Within r²SCAN+rVV10, Cu₂HgSiSe₄(010) (Pmn2₁) deposited on copper selenophosphate (010) (Pmn2₁) is found to have a work of separation of 0.711 J/m², a shortest distance across of 2.37 Å and an interface dipole of -0.0961 eV.

Within r²SCAN+rVV10 with HSE06 band edges, Pnna SnWO4(010) on P63/mmc WSe2(0001) is found to have a valence offset (film less substrate) of -0.364 eV and a conduction offset (film less substrate) of -0.00185 eV.

Within r²SCAN+rVV10, aluminum(100) (Fm3̄m) deposited on ruthenium ditelluride (110) (Pa3̄), coincidence cell 3 (remark: this method failed a lab check: work of separation) is found to have a work of separation of 1.84 J/m².

a MoₓW₁₋ₓS₂ (x = 0.25)/PtSeS van der Waals heterostructure was studied in r²SCAN+rVV10 with HSE06 band edges (remark: this method failed a lab check: barrier for holes), where its hole barrier from the lower sheet into the upper equals -0.748 eV.

F-43m AlAs(110) on P21/c Ca3WO6(001), fit 4 was studied in r²SCAN+rVV10, where its work of separation equals 1.53 J/m², its shortest distance across equals 1.77 Å and its interface dipole equals 2.40 eV.

Within r²SCAN+rVV10, copper(111) (Fm3̄m) deposited on Zr₃Al₃C₅(0001) (P6₃/mmc) is found to have a work of separation of 2.97 J/m², a shortest distance across of 2.43 Å and a contact potential of 2.12 eV.

Cu₃AsS₄(010) (Pmn2₁) on top of Sr₃P₄(010) (Fdd2) was studied in r²SCAN+rVV10 with HSE06 band edges, where its valence offset (film less substrate) equals -0.270 eV and its conduction offset (film less substrate) equals -0.801 eV.

sodium telluride (111) (Fm3̄m) on top of thorium dioxide (111) (Fm3̄m) was studied in r²SCAN+rVV10 with HSE06 band edges, where its valence offset (film less substrate) equals 2.24 eV and its conduction offset (film less substrate) equals -1.07 eV.

Within r²SCAN+rVV10 with HSE06 band edges, Ca₃GeO(121) (Imma) on top of Ca₃SnO(110) (Pm3̄m) is found to have a valence offset (film less substrate) of -0.363 eV and a conduction offset (film less substrate) of 0.00551 eV.

RuIn₃(101) (P4₂/mnm) on top of InGaAs₂(100) (P4̄m2) [zincblende (110)] was studied in r²SCAN+rVV10 with HSE06 band edges, where its valence offset (film less substrate) equals -0.00218 eV and its conduction offset (film less substrate) equals -0.00196 eV.

Within r²SCAN+rVV10 with HSE06 band edges, Ca₃GeO(001) (Imma) on top of sodium sulfide (110) (Fm3̄m) is found to have a valence offset (film less substrate) of 3.77 eV and a conduction offset (film less substrate) of 0.797 eV.

Nb₂AlC(0001) (P6₃/mmc) deposited on gold(111) (Fm3̄m) was studied in r²SCAN+rVV10, where its work of separation equals 4.08 J/m², its shortest distance across equals 2.73 Å and its contact potential equals -0.330 eV.

Within r²SCAN+rVV10, Hf₃Si₂(100) (P4/mbm) deposited on copper(100) (Fm3̄m) is found to have a work of separation of 3.44 J/m², a shortest distance across of 2.38 Å and a contact potential of -1.18 eV.

gold(111) on N-terminated ε-Fe2N-type ditantalum nitride (0001) was studied in r²SCAN+rVV10, where its work of separation equals 1.28 J/m², its work of adhesion (at most twice the metal's surface energy) equals 1.28 J/m², its contact angle equals 87.5 degrees and its spacing equals 1.92 Å.

Within r²SCAN+rVV10, bismuth tantalate (010) (Pnna) deposited on tantalum(V) nitride (110) (Cmcm) is found to have a work of separation of 0.959 J/m², a shortest distance across of 1.96 Å and an interface dipole of -1.90 eV.

Within r²SCAN+rVV10, platinum diselenide (0001) (P3̄m1) deposited on platinum(111) (Fm3̄m) is found to have a work of separation of 1.52 J/m², a shortest distance across of 2.38 Å and a contact potential of -0.915 eV.

TbHg(100) (Pm3̄m) deposited on bismuth ruthenate (100) (Fd3̄m), coincidence cell 2 was studied in r²SCAN+rVV10, where its work of separation equals 6.32 J/m², its shortest distance across equals 2.15 Å and its contact potential equals -1.60 eV.

Within r²SCAN+rVV10, tantalum triselenide (102̄) (P2₁/m) deposited on NaInSe₂(112̄0) (R3̄m), coincidence cell 2 is found to have a shortest distance across of 2.93 Å and an interface dipole of 0.437 eV.

tetragonal MnCoGa in I4mm was studied in r2SCAN meta-GGA, where its largest atomic moment equals 3.54 μB, its magnetisation equals 1.517 T, its size of the spin polarisation at Fermi level equals 100 % and its lead of parallel spins over the best other order equals 53 meV per magnetic atom.

tungsten mononitride (101̄2) (P6̄m2) deposited on barium titanate (100) (Amm2) was studied in r²SCAN+rVV10 (remark: this method failed a lab check: work of separation), where its work of separation equals 2.97 J/m².

Within r²SCAN+rVV10 with HSE06 band edges, Pnma SrHfO3(010) on P4mm BaTiO3(100) is found to have a valence offset (film less substrate) of -0.433 eV and a conduction offset (film less substrate) of 2.03 eV.

R-3m Bi2Te3(0001) on P63/m Si3N4(0001) was studied in r²SCAN+rVV10 with HSE06 band edges, where its valence offset (film less substrate) equals -0.230 eV and its conduction offset (film less substrate) equals -5.76 eV.

Within r²SCAN+rVV10, Ho₂O₂Se(011̄1) (P3̄m1) deposited on thallium(III) fluoride (010) (Pnma) is found to have a work of separation of 1.62 J/m², a shortest distance across of 2.14 Å and an interface dipole of -1.97 eV.

Within r²SCAN with HSE06 band edges, In on AlGaAs2(110) (remark: this method failed a lab check: a barrier's change between two contacts on one III–V crystal; this method failed a lab check: a barrier's change between two nitrides or other such compounds on Si or Ge) is found to have an electron barrier of 1.14 eV and a hole barrier of 0.604 eV.